Q: What does DFT-r2SCAN give for Pt₂BiSb₃ (platinum bismuth antimonide) (R-3, rhombohedral)?
A: The cell volume per atom is 23.6 Å^3/atom.

Q: What does DFT-HSE06 give for ZnBe3Te4 (P3m1)?
A: The calculated smallest direct gap is 2.98 eV and the calculated Eg (with SOC) is 2.29 eV.

Q: What does r2SCAN+U give for Cu₃Pt₂Ta₂O₁₂ (copper platinum tantalum oxide) (Pn-3, cubic)?
A: The calculated smallest direct gap is 1.68 eV and the calculated Eg (with SOC) is 1.46 eV.

Q: What does DFT-r2SCAN give for Na₁₀LiAl₁₁O₂₂ (sodium lithium aluminum oxide) (Cm, monoclinic)?
A: The magnetic moment per atom is 0.00 μ_B/atom.

Task: estimate the DFT (LDA) result for a (121)-oriented surface of Ni₂PtSi₆ (nickel platinum silicide) (Immm, orthorhombic) (spin-paired calculation).
Answer: γ_surf 1.28 J/m^2

Q: What does r2SCAN+rVV10 give for BaInSe (barium indium selenide) (P4/nmm, tetragonal)?
A: The ΔHf is -1.49 eV atom⁻¹.

Task: estimate the DFT-r2SCAN result for K₂Au₃Te₃ (potassium gold telluride) (R32, rhombohedral).
Answer: cell volume per atom 35.6 Å^3/atom

Q: What does DFT-r2SCAN give for a (112)-oriented surface of Zr₂OsIrSb₂ (zirconium osmium iridium antimonide) (P-4m2, tetragonal)?
A: The WF is 3.97 eV.

Q: What does r2SCAN+rVV10 give for CrV₂Te₃ (chromium vanadium telluride) (P6₃/mcm, hexagonal)?
A: The cell volume per atom is 22.7 Å^3/atom.

Task: estimate the DFT-r2SCAN result for C2 N1 O1 Zr4 (R-3m, rhombohedral).
Answer: magnetic moment per atom 0.00 μ_B/atom

Task: estimate the r2SCAN+U result for Li2Ni23O24 (R-3m).
Answer: ΔHf -1.28 eV atom⁻¹

Task: estimate the DFT-r2SCAN result for Ca₃HfSnO₇ (calcium hafnium tin oxide) (Pmc2₁, orthorhombic).
Answer: modulus of rigidity 75 GPa and modulus of elasticity in tension 192 GPa